First-principles data

According to r2SCAN on r2SCAN+rVV10 geometries, a Hf atom (in C11H13Hf; bonded to 11 C, and to O of the surface) of reacted HfCp2Me2 (split into C11H13Hf (on O) and CH3 (on Ru)) on Ru(0001), with a quarter layer of O in hcp hollows (2×2) (coverage 0.99 per nm²) (remark: other products may be lower) has a ground-state q_Bader(Hf) of 2.17 e, a Bader charge of Hf with the core hole (hole charge included) of 1.98 e and a change in adsorbate Bader electron population from the ground state to the core-hole state (overestimates electron transfer) of 0.75.

According to r2SCAN on r2SCAN+rVV10 geometries, a surface Hf atom (bonded to 5 O, and to O of the adsorbate; 1.5 Å below the adsorbate-free surface's top heavy atom) beside intact adsorbed butanal on hydroxylated monoclinic HfO₂(1̄11) surface (2.3 terminal OH/nm², 2.3 bridging OH/nm²) (adsorbed at an areal density of 0.76/nm²) (remark: a bond of the surface opens) has a ground-state q_Bader(Hf) of 2.67 e and a Bader charge of Hf with the core hole (hole charge included) of 2.83 e.

According to r²SCAN, a Hf atom (bonded to 5 O at 2.06 to 2.27 Å and 2 W at 3.37 to 3.47 Å; 2.0 Å into the orthorhombic Hf0.5Zr0.5O2 from the electrode's outer plane that the polarization points towards) in a stack of orthorhombic Hf₀.₅Zr₀.₅O₂ film between (001)-oriented tungsten electrodes (remark: one small model of the interface) has a q_Bader(Hf) in the ground state of 2.23 e and an electron accumulation on the atom upon its core ionization, counted over bands within approx. 1 eV of the Fermi level of 0.48.

At the r²SCAN level, a nearest-neighbor C(O)–Hᵢ pair in ordered Hf₀.₅Zr₀.₅O₂ (Pc) (polar orthorhombic phase, alternating Hf/Zr (001) layers, charge state -3, O site coordinated by 2 Hf (2.13–2.25 Å) and 2 Zr (2.13–2.26 Å)) shows a Hf Bader charge (one atom, 1.6 Å from the defect center) of 2.44 e, a Hf Bader charge (one atom, 2.0 Å from the defect center) of 2.52 e, an O Bader charge averaged over 2 atoms located 2.1 Å from the center of the defect of -1.33 e, a Zr Bader charge (one atom, 2.3 Å from the defect center) of 2.50 e, an O Bader charge (one atom, 2.4 Å from the defect center) of -1.35 e and an O Bader charge (one atom, 2.9 Å from the defect center) of -1.34 e.